{"compound": "TaLuB4", "space_group": "Immm, #71", "method": "r2SCAN", "DOS(EF) (with SOC) [per eV per atom]": 0.11, "SOC-corrected cohesive energy [eV/atom]": 6.92}
{"compound": "Ga2IrMg6", "space_group": "P-62m, #189", "method": "r2SCAN", "DOS(EF) (with SOC) [per eV per atom]": 0.27}
{"compound": "Al2Zr5Te2", "space_group": "Cmce, #64", "method": "r2SCAN", "DOS(EF) (with SOC) [per eV per atom]": 0.43}
{"compound": "LaPt2In2", "space_group": "P21/m", "method": "r2SCAN", "DOS(EF) (with SOC) [per eV per atom]": 0.39}
{"compound": "Np2Rb2Se5", "space_group": "Cmce, #64", "method": "r2SCAN+rVV10", "DOS(EF) (with SOC) [per eV per atom]": 0.20}
{"compound": "Ba3CaPt8", "space_group": "R3m", "method": "r2SCAN", "DOS(EF) (with SOC) [per eV per atom]": 0.56}
{"compound": "Sn2Ga6Zn", "space_group": "C2/m, #12", "method": "r2SCAN", "DOS(EF) (with SOC) [per eV per atom]": 0.40}
{"compound": "BiRh2La2", "space_group": "P4/mbm, #127", "method": "r2SCAN", "DOS(EF) (with SOC) [per eV per atom]": 0.53}
{"compound": "SnFe2TlO6", "space_group": "P1, #1", "method": "r2SCAN+U", "DOS(EF) (with SOC) [per eV per atom]": 0.05}
{"compound": "Al8Cu4Yb", "space_group": "I4/mmm, #139", "method": "r2SCAN", "DOS(EF) (with SOC) [per eV per atom]": 0.31}
{"compound": "AlPdCoHf", "space_group": "F-43m, #216", "method": "r2SCAN", "DOS(EF) (with SOC) [per eV per atom]": 0.34}
{"compound": "Ga2Ba3Sb4", "space_group": "C2/m, #12", "method": "r2SCAN+rVV10", "DOS(EF) (with SOC) [per eV per atom]": 0.14}
{"compound": "ordered Hf0.2Zr0.8Ru", "space_group": "P4/mmm, #123", "method": "r2SCAN", "DOS(EF) (with SOC) [per eV per atom]": 0.26, "SOC-corrected cohesive energy [eV/atom]": 6.64}
{"compound": "In3Ir2Ca3", "space_group": "Pnma, #62", "method": "r2SCAN", "DOS(EF) (with SOC) [per eV per atom]": 0.49}
{"compound": "Au2Mg3", "space_group": "I4/mmm, #139", "method": "r2SCAN", "DOS(EF) (with SOC) [per eV per atom]": 0.28}
{"compound": "PaCeCa2P4", "space_group": "P2/m, #10", "method": "r2SCAN", "DOS(EF) (with SOC) [per eV per atom]": 0.43}
{"compound": "GaPt2LaGe", "space_group": "P4/nmm, #129", "method": "r2SCAN", "DOS(EF) (with SOC) [per eV per atom]": 0.58}
{"compound": "Cu4Co3Hf2", "space_group": "Fmmm, #69", "method": "r2SCAN", "DOS(EF) (with SOC) [per eV per atom]": 0.53, "SOC-corrected cohesive energy [eV/atom]": 4.84}
{"compound": "Sn4P3O12", "space_group": "R3c, #161", "method": "r2SCAN", "DOS(EF) (with SOC) [per eV per atom]": 0.37}
{"compound": "PtRh6V2", "space_group": "C2/m, #12", "method": "r2SCAN", "DOS(EF) (with SOC) [per eV per atom]": 1.07, "SOC-corrected cohesive energy [eV/atom]": 5.43}
{"compound": "Y2Rh3IrP4", "space_group": "P-4m2", "method": "r2SCAN", "DOS(EF) (with SOC) [per eV per atom]": 0.38, "SOC-corrected cohesive energy [eV/atom]": 5.54}
{"compound": "AlMn3Ta2", "space_group": "P63/mmc, #194", "method": "r2SCAN", "DOS(EF) (with SOC) [per eV per atom]": 0.50, "SOC-corrected cohesive energy [eV/atom]": 4.94}
{"compound": "Co3PtN", "space_group": "Pm-3m", "method": "r2SCAN", "DOS(EF) (with SOC) [per eV per atom]": 0.90, "SOC-corrected cohesive energy [eV/atom]": 4.79}
{"compound": "W2VTa3", "space_group": "P4/mmm, #123", "method": "r2SCAN", "DOS(EF) (with SOC) [per eV per atom]": 0.89, "SOC-corrected cohesive energy [eV/atom]": 7.13}
{"compound": "Au14GeSb", "space_group": "Amm2, #38", "method": "r2SCAN", "DOS(EF) (with SOC) [per eV per atom]": 0.27}
{"compound": "HfAg2Zn", "space_group": "Fm-3m", "method": "r2SCAN", "DOS(EF) (with SOC) [per eV per atom]": 0.35}
{"compound": "GaIrCoTi", "space_group": "F-43m, #216", "method": "r2SCAN", "DOS(EF) (with SOC) [per eV per atom]": 0.30}
{"compound": "ordered Pd2Sn0.5Ge0.5", "space_group": "Pnma, #62", "method": "r2SCAN", "DOS(EF) (with SOC) [per eV per atom]": 0.20}
{"compound": "CoTaB2", "space_group": "Pnma, #62", "method": "r2SCAN", "DOS(EF) (with SOC) [per eV per atom]": 0.33, "SOC-corrected cohesive energy [eV/atom]": 6.74}
{"compound": "Sn2Zn2Sr", "space_group": "P21/m, #11", "method": "r2SCAN", "DOS(EF) (with SOC) [per eV per atom]": 0.18}
{"compound": "SnVHf10Sb4", "space_group": "I422, #97", "method": "r2SCAN", "DOS(EF) (with SOC) [per eV per atom]": 0.65}
{"compound": "AlRuMnTa", "space_group": "P4mm, #99", "method": "r2SCAN", "DOS(EF) (with SOC) [per eV per atom]": 0.43, "SOC-corrected cohesive energy [eV/atom]": 5.53}